First-principles data

| Formula | Case | Functional | Remark | Cation sublattice layer spacing L1–L2 (L1 at the surface, both faces averaged) [Å] | Cation sublattice layer spacing L2–L3 (L1 at the surface, both faces averaged) [Å] | Cation sublattice layer spacing L3–L4 (L1 at the surface, both faces averaged) [Å] | Cation sublattice layer spacing L4–L5 (L1 at the surface, both faces averaged) [Å] |
|---|---|---|---|---|---|---|---|
| freestanding ZrO2 membrane with (210) faces and 8 cation layers, derived from the antipolar orthorhombic Pbca polymorph | indexing cell 10.1 Å × 5.3 Å × 5.1 Å, H2O uptake of 6 per 74 Å² per side | r2SCAN+rVV10 | not checked against measurements | 1.615 | 2.036 | 1.598 | 2.052 |